DFT results

pristine Mo(110) slab, loss peak (mostly the symmetric C-H stretch of CH3 bonded to O) in the infrared difference spectrum (after less before, reacting groups only, field normal to the surface, 20 cm-1 line width) of the step OMe* + H* → MeOH (earlier: MeOH dissociates at a bond to H), in-plane cell area of 1.1 nm²
functional: r²SCAN+rVV10
remark: not checked against measurements; the product may have lower forms
IR intensity loss per cell (equivalent single line of the same peak height): 18 km/mol

low-cristobalite SiO2(101) (single-silanol coverage: 4.9 nm⁻²), loss peak (mostly the O-H stretch of weakly hydrogen-bonded OH bonded to Si; the higher in wavenumber of 2 such) in the infrared difference spectrum (after less before, reacting groups only, field normal to the surface, 20 cm-1 line width) of the step La-O-H* + HfCl4 → La-O-HfCl3* + HCl (earlier: LaCp3 binds at O-H and loses Cp as CpH, then H2O replaces the grafted group's Cp with OH, releasing CpH (twice)), in-plane cell area of 1.6 nm²
functional: r²SCAN+rVV10
remark: not checked against measurements; other bonds also changed, which the equation doesn't show; the product may have lower forms
IR intensity loss per cell (equivalent single line of the same peak height): 15 km/mol

AlN(10-10) passivated with one OH group on every outermost Al and one H atom on every outermost N, loss peak (mostly the N-H stretch of weakly hydrogen-bonded NH bonded to three Al) in the infrared difference spectrum (after less before, reacting groups only, field normal to the surface, 20 cm-1 line width) of the step O-H* + MoO2Cl2 → O-MoO2Cl* + HCl, in-plane cell area of 0.9 nm²
functional: r²SCAN+rVV10
remark: not checked against measurements; the product may have lower forms
IR intensity loss per cell (equivalent single line of the same peak height): 8.9 km/mol

otherwise H-terminated Si(110), loss peak (mostly the Si-H stretch of SiH bonded to three Si) in the infrared difference spectrum (after less before, reacting groups only, field normal to the surface, 20 cm-1 line width) of the step SiH3CH3(g) → SiH2CH3* + H* (at two bonded surface atoms (bare Si and bare Si)), in-plane cell area of 1.3 nm²
functional: r²SCAN+rVV10
remark: not checked against measurements; the product may have lower forms
IR intensity loss per cell (equivalent single line of the same peak height): 5.4 km/mol

InGaZnO4 (amorphous, surface OH: 6.9 nm⁻²), loss peak (mostly the Si-H stretch of SiH2 bonded to N and O) in the infrared difference spectrum (after less before, reacting groups only, field normal to the surface, 20 cm-1 line width) of the step O-SiH2(NEt2)* + H2O → O-SiH2(OH)* + HNEt2 (earlier: SiH2(NEt2)2 binds at O-H and loses NEt2 as HNEt2), in-plane cell area of 1.2 nm²
functional: r²SCAN+rVV10
remark: not checked against measurements; one small patch, and a learned potential made the glass; the product may have lower forms
IR intensity loss per cell (equivalent single line of the same peak height): 24 km/mol